Computed values

Q: What does RPBE//rev-vdW-DF2 give for scission of IrF6* into IrF5* and F* on the (011) face of IrSi terminated by Si (axes b < a < c) (remark: this method puts whole depositions too far uphill)?
A: The reaction energy relative to isolated adsorbed species, without coadsorbate interactions is -2.27 eV.

Q: What does transition-state theory on r2SCAN+rVV10 give for the reaction [C2H6N]* + Ru(chd)(CO)3 → [C2H6N]Ru(chd)(CO)2* + CO (Ru(chd)(CO)3 = tricarbonyl(1,3-cyclohexadiene)ruthenium) at a full inhibitor layer of bis(dimethylamino)dimethylsilane (bound by SiMe2(NMe2)2 → SiC4H12N* + C2H6N*; 1.1 per nm²), less one molecule per cell, on clean TiN (100) facet (1.78 nm² supercell, gas pressure 10 Pa) (remark: not checked against measurements; from a constrained structure, not a true saddle; with estimated vibrations)?
A: The log10 of the first-order pre-exponential factor for reaction of the adsorbed species in s⁻¹ at 250 °C is 13.1 and the log10 of the rate constant from the adsorbed state in s⁻¹ at 250 °C is -7.7.

Task: estimate the HSE06-D3//r2SCAN+rVV10 result for Si(nPr)(OMe)3 adsorbed on β-Si3N4(0001) with 6.0 F and 6.0 NH per nm² (0.67 intact molecules per nm²) (remark: not checked against measurements).
Answer: electronic adsorption energy ΔE_ads, exothermic negative -0.84 eV

Q: What does r2SCAN+rVV10//rev-vdW-DF2 give for the loss of one O atom from adsorbed CH3C(N)NC(CH2)O to the Cu(111) surface, leaving CH3C(N)NCCH2* and O* (remark: the same calculation in rev-vdW-DF2 missed its lab check)?
A: The reaction barrier measured from the adsorbed reactant is 1.48 eV.

Q: What does rev-vdW-DF2 give for an adlayer of atomic P on Co/Si-terminated CoSi2(110) (1.21 nm² cell)?
A: The Φ at 0.8 adsorbates per nm² is 5.07 eV, the Bader net charge per adsorbed species (mean) at 0.8/nm² is -0.78 e, the Φ at 2.5 adsorbates per nm² is 5.05 eV, the Bader net charge per adsorbed species (mean) at 2.5/nm² is -0.74 e, the Φ at 4.9 adsorbates per nm² is 5.26 eV and the Bader net charge per adsorbed species (mean) at 4.9/nm² is -0.45 e.

Q: What does ωB97M-V//ωB97X-D3(BJ) give for the reaction InH(NH2)2⁺(g) → InH(NH2)(g) + NH2⁺(g) (remark: not checked against measurements)?
A: The 0 K dissociation energy is 5.87 eV.

Task: estimate the r2SCAN + T-matrix and Boltzmann transport result for Ti on Ge's site in diamond-cubic Ge (Fd-3m) (neutral, 1e20 defects/cm³) (remark: this method missed its lab check).
Answer: average inverse phonon lifetime due to defects at 0.5 THz 0.11 ns⁻¹, average inverse phonon lifetime due to defects at 1 THz 2.2 ns⁻¹, average inverse phonon lifetime due to defects at 1.5 THz 20 ns⁻¹, average inverse phonon lifetime due to defects at 2 THz 120 ns⁻¹, average inverse phonon lifetime due to defects at 3 THz 66 ns⁻¹ and average inverse phonon lifetime due to defects at 4 THz 10 ns⁻¹

Task: estimate the PBE0-D3(BJ)//ωB97X-D3(BJ) result for the gas-phase dissociation CHF2Cl → CHF2 + Cl (remark: not checked against measurements).
Answer: BDE at 0 K 3.60 eV

Q: What does r2SCAN-D4//ωB97X-D3(BJ) give for the gas-phase dissociation GeMe3(iPr) → GeMe2(iPr) + CH3 (remark: not checked against measurements)?
A: The BDE at 0 K is 3.16 eV.

Task: estimate the HSE06+D3(BJ)//r2SCAN+rVV10 result for 4-atom In cluster supported on α-cristobalite SiO2(101) with a single-silanol density of 4.9 nm⁻² (unreacted adsorbed state) (remark: the same calculation in r2SCAN+rVV10 missed its lab check; a larger cell may hold a lower, longer shape; the flat form isn't level).
Answer: energy of the heaped or upright form less the flat-lying form 0.55 eV

Task: estimate the HISS result for H interstitial in amorphous In-Ga-O (In:Ga = 2:1) (number of atoms: 180, sample index: 5) (remark: a learned potential made the glass; not checked against measurements).
Answer: (+1/-1) transition level below the conduction band minimum (most stable site for each charge state, hydride only for charge -1) -0.70 eV and E_CBM − ε(+1/-1), each charge state in its own ground-state site -0.61 eV

Q: What does rev-vdW-DF2 give for C in place of one Ti atom in the top plane of the Ti(0001) surface (C relaxes off the site) (remark: magnetic, but relaxed without spin; a whole plane shifted sideways, so it may depend on the slab's size)?
A: The h_C above the clean-surface top atomic plane is -0.94 Å, the off-centre displacement of the carbon atom is 1.40 Å, the nearest-neighbor C–Ti distance is 2.09 Å, the net Bader charge of C is -1.89 e and the max. host atom displacement is 0.74 Å.

Q: What does r2SCAN+SOC give for BSc3Sn (Pm-3m, cubic) (r²SCAN geometry)?
A: The Fermi velocity averaged over the Fermi surface is 2.83 ×10⁵ m/s.

Task: estimate the r2SCAN ΔSCF on HSE06 geometries result for a Si atom (bonded to 1 O at 1.72 Å and 2 Si at 2.40 Å; 0.0 Å from the defect's centre; 0.2 Å into the Si from the Si/SiO2 interface at the channel's upper face) at a Si dangling bond (backed by two Si and one O) (charge -1; 0.2 Å into the Si from the Si/SiO2 interface at the channel's upper face) in a stack of HfO2/SiO2 on Si(001) (model 2) (remark: atoms' shifts narrowly missed their lab check; one small model of the interface; the frozen core made Si's shifts 12% too large in test molecules).
Answer: Si 2p CLS vs. the average BE inside defect-free Si -0.47 eV

Q: What does rev-vdW-DF2 on r2SCAN+rVV10 geometries give for Ni single atom + V_S(top) in free-standing 1H-MoS2 monolayer (remark: not checked against measurements)?
A: The out-of-plane diffusion barrier across the sheet from the top side, from the landing site is 4.05 eV and the permeation barrier through the sheet from the lower side, relative to the adsorption site where the atom lands is 3.06 eV.

Task: estimate the RPBE//r2SCAN+rVV10 result for the reaction Si-H* + MoO2Cl2 → Si-MoO2Cl* + HCl (ligand exchange on a hydrogen-ended surface) on Si(110), with one H on each top Si atom (surface cell area 1.25 nm²) (remark: not checked against measurements).
Answer: adsorption energy of the reactant before it reacts (negative values mean binding) 0.21 eV, energy of the separated products relative to the separated reactants 1.21 eV, pre-desorption reaction energy, from separated reactants to adsorbed products 1.26 eV and desorption energy of the gas-phase product -0.05 eV

Task: estimate the r2SCAN+rVV10 with PBEsol's Born charges and ε∞ result for rutile TiO2 with 1 Er for Ti and 1 Ta for Ti in 8 formula units (lowest arrangement found, stress-free, space group Cm, the ideal rutile cell's axes a ≤ b, single domain at 0 K and fixed strain) (remark: this method missed its lab check; a very soft mode makes the permittivity uncertain along one axis; the cell is polar, so this may be a frozen ferroelectric's response; undoped rutile TiO2 comes out much too soft).
Answer: minimum eigenvalue of the total (electronic + ionic) dielectric tensor 100, intermediate principal static relative permittivity 113 and largest principal zero-frequency dielectric constant 327

Task: estimate the PBEsol (partly with r2SCAN force constants) + T-matrix and Boltzmann transport result for Er on Ga's site in wurtzite GaN (P63mc) (neutral, averaged over directions) (remark: the same calculation in r2SCAN missed its lab check; from a small supercell, whose images affect the defect strongly).
Answer: defect concentration giving Δκ_L/κ_L,0 = −10% at room temperature 3.2e+18 cm^-3 and defect concentration giving Δκ_L/κ_L,0 = −50% at room temperature 6.4e+19 cm^-3

Q: What does r2SCAN+rVV10 give for polar orthorhombic Hf0.5Zr0.5O2 containing Ge on 3.12% of cation sites and uncompensated V_O on 3.12% of O sites (zero stress, single Zr16Hf15GeO62 SQS, single domain, axis 1 ∥ long axis, axis 3 ∥ P (fluorite reference)) (remark: not checked against measurements)?
A: The elastic constant C11 is 361 GPa, the elastic constant C22 is 364 GPa, the elastic constant C33 is 352 GPa, the elastic constant C23 is 120 GPa, the elastic constant C13 is 108 GPa and the elastic constant C12 is 141 GPa.

Task: estimate the optB88-vdW//r2SCAN+rVV10 result for the reaction O-H* + MoCp2H2 → O-MoH2(C5H5)* + CpH (MoCp2H2 = bis(cyclopentadienyl)dihydridomolybdenum) on amorphous Al2O3 film surface with an areal OH density of 7.2/nm² (1.11 nm² surface unit cell) (remark: r2SCAN+rVV10 missed its lab check on barriers; one patch of a glass that a learned potential made; the slab has a lower form).
Answer: activation barrier relative to the adsorbed state 1.58 eV and energy of the transition state with respect to the separated reactants 0.32 eV

Q: What does DFT-PBEsol give for wurtzite Al0.75Sc0.25N in which Be replaces 18.8% of the cations and 6.25% of the N sites are left vacant for charge compensation (unstressed, one Al27Sc12Be9N45 SQS, uniform polarity inversion across the flat-layer hexagonal state) (remark: not checked against measurements)?
A: The polarization reversal barrier is 62.1 meV per formula unit, the energy of the polarization-reversed state with respect to the starting state, for a fixed dopant arrangement is 7.1 meV per formula unit and the c-axis spontaneous polarization, half the polarization change on switching is 88.6 μC/cm².

Task: estimate the DFT-HSE06 result for lithium at the zirconium position in monoclinic zirconium oxide (μ_tot(q = -2) = 1 μB, μ_tot(q = -3) = 0 μB) (remark: one charge is never the lowest (negative U); the host also self-traps holes; such energies were too low in their lab check).
Answer: vertical valence-band-to-defect transition energy, initial charge -2 2.84 eV

Q: What does DFT-HSE06 give for an O vacancy near the interface of m-ZrO2(001) on a-SiO2 (interface 1 + 1.5 Å into m-ZrO2, 3 zirconium neighbours) (remark: one site in one model; includes a wider rearrangement of the stack; this method missed its lab check)?
A: The +2/+1 transition energy with respect to the valence-band top of monoclinic ZrO2 is 3.52 eV, the (+2/+1) defect level below E_C of monoclinic ZrO2 is 1.69 eV, the +2/+1 trap level above the valence band edge of amorphous SiO2 is 4.06 eV and the E_CBM(a-SiO2) − ε(+2/+1) is 3.41 eV.

Q: What does HSE06 on r2SCAN+rVV10 geometries give for cerium-doped HfO2, orthorhombic, space group Pbcn (No. 60), 6.25% cation-site doping (lattice-matched to the polar phase's (111) plane under +3% biaxial strain, own minimum-energy orientation, cation disorder from a single Hf30Ce2O64 SQS) (remark: not checked against measurements)?
A: The highest occupied energy level vs. that of the ferroelectric Pca2_1 film, aligned on the anions is -0.26 eV and the ΔE_C relative to the polar Pca21 film (aligned at the anions) is 0.01 eV.

Q: What does PBEsol on rescaled r2SCAN geometries give for a freestanding 1.76 nm (111) film of metallic rhodium (Fm-3m, cubic) (thickness: 8 atomic layers, adsorbate: H (ordered, top side only), coverage: 8 atoms/nm²) (remark: functionals differ widely on its moments)?
A: The largest atomic moment, m_max is 0.00 μ_B.

Q: What does r2SCAN + T-matrix and Boltzmann transport give for interstitial Li in 3C-SiC (F-43m) (charge +1, no free-carrier scattering, 1e20 defects/cm³) (remark: this method missed its lab check on dopants that give free carriers; the defect's scattering is probably a little low)?
A: The average inverse phonon lifetime due to defects at 2 THz is 0.037 ns⁻¹, the average inverse phonon lifetime due to defects at 3 THz is 0.21 ns⁻¹, the average inverse phonon lifetime due to defects at 4 THz is 0.71 ns⁻¹, the average inverse phonon lifetime due to defects at 6 THz is 3.8 ns⁻¹, the average inverse phonon lifetime due to defects at 8 THz is 18 ns⁻¹ and the average inverse phonon lifetime due to defects at 12 THz is 65 ns⁻¹.

Q: What does r2SCAN+rVV10 give for one Kr atom in porous organosilicate glass (SiCOH) with two methyl groups to three Si (modelled as Si27C18O45H54) (at one cell's bottleneck, centred 3.04 Å from the nearest atom of the undisturbed glass, closest contact Kr to H 3.08 Å, at the transition state) (remark: the glass is a bond-switching model; what the saddle joins is unconfirmed; a lower path may be missing; the top is approximate, as no saddle converged)?
A: The net Bader charge of the krypton atom is 0.00 e, the max. glass-atom displacement is 0.08 Å and the glass-network distortion energy ΔE_dist is 0.00 eV.

Q: What does RPBE + Boltzmann transport give for CaZn2Al2 (I4/mmm) (remark: the same calculation in r2SCAN missed its lab check)?
A: The a-axis phonon-limited resistivity at 295 K is 8.70 micro-ohm cm, the electron-phonon resistivity at 295 K along [001] is 12.1 micro-ohm cm and the phonon-limited electrical resistivity at 295 K, averaged over directions is 9.60 micro-ohm cm.

Task: estimate the ωB97X-D3(BJ) result for gaseous Ir(thd)(CO)2 (name: dicarbonyl(2,2,6,6-tetramethyl-3,5-heptanedionato)iridium).
Answer: zero-point vibrational energy (ZPVE) 8.247 eV

Task: estimate the ωB97X-D3(BJ) result for gaseous In(SiH3)3 (name: tris(silyl)indium).
Answer: zero-point vibrational energy (ZPVE) 2.002 eV

Task: estimate the DFT-r2SCAN result for an O atom (bonded to 2 In and 2 Ga; 3.29 Å from the defect) at an O vacancy holding one H (charge -1; as H on metal; the missing O was bonded to 3 In and 1 Ga; nearest metals Ga at 1.7 Å, In at 1.8 Å, In at 2.5 Å, Ga at 3.6 Å and Ga at 3.7 Å) in amorphous In-Ga-O with In:Ga = 1:1 (remark: such values missed their lab check; a learned potential made the glass; metals trap two of the electrons, and in HSE06 such forms are almost never as stable as charge +1).
Answer: nuclear quadrupole coupling constant C_Q of ¹⁷O 2.50 MHz and quadrupole asymmetry parameter η 0.24

Q: What does r2SCAN+rVV10 give for the reaction TaCl5 → TaCl4* + Cl* (dissociative adsorption) on clean (110) surface of Mo (surface cell area 1.12 nm²) (remark: this method missed its lab check on barriers; no saddle was found)?
A: The ΔE‡ (from the start of the path) is 0.00 eV.